Calculated properties

orthorhombic Rh₃SnBi₂ (Cmcm, #63) / DFT (r2SCAN) / L* (CIELAB colour): 77 / CIE a*: 3 / color parameter b*: 7 / metric chroma C*ab: 8